Computed values

Compound & Space group & Method & Density of states within about 0.2 eV of the Fermi level [states/eV per atom] & Mean Fermi velocity [10⁵ m/s] \\
\hline
trigonal NiSiP$_{2}$ & P3m1 & DFT-LDA & 0.366 & 5.703 \\